Calculated properties

When neutral V_S (next to 1 Pb and 2 Sn) in SnPbSSe (space group Pm) (32-atom cell, from the pure elements) is calculated with SOGGA11 (remark: doubtful: it includes the strain energy of another functional's geometry), the defect formation energy is 1.84 eV. When a neutral Cu interstitial in SnGe7Se7Te (space group Pm) (32-atom cell, from the pure elements) is calculated with r²SCAN+rVV10, the defect formation energy is 1.08 eV. When neutral O_i in BiGd6O12 (space group R-3) (38-atom cell, from the pure elements) is calculated with PBEsol, the defect formation energy is 0.79 eV. When a neutral C vacancy (site 3 of 5) in Si6C5Ge (space group Pm) (24-atom cell, from the pure elements) is calculated with PBEsol, the defect formation energy is 2.98 eV. We ran LDA on neutral V_Cd (next to 2 Se and 2 Te) in Cd6SSe2Te3 (space group C222) (24-atom cell, from the pure elements) (remark: doubtful: it includes the strain energy of another functional's geometry) and found that its defect formation energy is 2.87 eV. When neutral Mg_Th in C15 ThMg2 (24-atom cell, Mg-rich) is calculated with HSE06 (remark: doubtful: it includes the strain energy of another functional's geometry), the defect formation energy is 0.10 eV. When a neutral Na-on-Li antisite in NaLiBe2P2 (space group P-3m1) (54-atom cell, from the pure elements) is calculated with PET-MAD-S 1.6 (machine-learned potential), the defect formation energy is 0.38 eV. We ran r²SCAN+SOC on neutral V_Mo in MoTi3C4 (space group R-3m) (32-atom cell, from the pure elements) and found that its defect formation energy is 4.84 eV. When neutral In_Pd in InNi2PdSb (space group P3m1) (30-atom cell, from the pure elements) is calculated with SevenNet-0 (machine-learned potential), the defect formation energy is 0.55 eV. We ran r²SCAN+SOC on neutral V_In in InCuPt2 (space group I4/mmm) (32-atom cell, from the pure elements) and found that its defect formation energy is 2.75 eV. When neutral V_Cl in Rb2GeCl4Br2 (space group I4/mmm) (36-atom cell, from the pure elements) is calculated with PBEsol, the defect formation energy is 1.62 eV. When neutral V_O (site 3 of 3) in La4Sr3O9 (space group R3) (32-atom cell, from the pure elements) is calculated with r²SCAN+D4, the defect formation energy is 6.60 eV. When a neutral Zn vacancy in Ba2Ag3ZnAl4 (space group P-4m2) (40-atom cell, from the pure elements) is calculated with PBEsol, the defect formation energy is 1.06 eV. When a neutral Mn vacancy (next to 1 Mn, 7 Ru and 6 V) in V2Mn3Ru3 (space group R3m) (32-atom cell, from the pure elements) is calculated with r²SCAN+rVV10 (remark: doubtful), the defect formation energy is 1.93 eV. We ran OFR2 on neutral Sb_Pd (12-fold site) in Pd6Sb2P (space group P31m) (27-atom cell, from the pure elements) (remark: doubtful: it includes the strain energy of another functional's geometry) and found that its defect formation energy is 1.12 eV. When a neutral Ir vacancy in TiV2Ir (space group F-43m) (32-atom cell, from the pure elements) is calculated with MACE-MPA-0 (machine-learned potential), the defect formation energy is 4.46 eV.